Calculations on BaPu(PO4)2 (C2/m) with r²SCAN yield a nearest neighbours (P–O) of 1.51 Å, a nearest neighbours (Pu–O) of 2.20 Å and a nearest neighbours (Ba–O) of 2.77 Å.
Calculations on La3IrSb (Pnma) with r2SCAN+rVV10 yield a nearest neighbours (La–Ir) of 2.61 Å and a nearest neighbours (La–Sb) of 3.37 Å.
Calculations on Ta2V2AuC3 (P63/mmc) with r²SCAN yield a nearest neighbours (V–C) of 2.03 Å, a nearest neighbours (Ta–C) of 2.21 Å and a nearest neighbours (V–Au) of 2.82 Å.
With r²SCAN, we obtain for Ti2Mn2Sn (Cmmm) a nearest neighbours (Mn–Mn) of 2.52 Å, a nearest neighbours (Mn–Sn) of 2.65 Å and a nearest neighbours (Ti–Mn) of 2.68 Å.
With r²SCAN, we obtain for CaCuZn (Pnma) a nearest neighbours (Cu–Zn) of 2.55 Å and a nearest neighbours (Ca–Cu) of 3.00 Å.
Calculations on CmTaO4 (C2/c) with r²SCAN yield a nearest neighbours (Ta–O) of 1.86 Å and a nearest neighbours (Cm–O) of 2.38 Å.
With r²SCAN, we obtain for Zr8Co2C (C2/m) a nearest neighbours (Zr–C) of 2.27 Å and a nearest neighbours (Zr–Co) of 2.57 Å.
Calculations on Sc3CuAl3 (Imm2) with r²SCAN yield a nearest neighbours (Cu–Al) of 2.43 Å, a nearest neighbours (Al–Al) of 2.61 Å, a nearest neighbours (Sc–Cu) of 2.82 Å and a nearest neighbours (Sc–Al) of 2.91 Å.